DFT results

La2ZnInSe5 (Cmc2_1)
functional: r2SCAN+rVV10
calculated band gap: 0.00 eV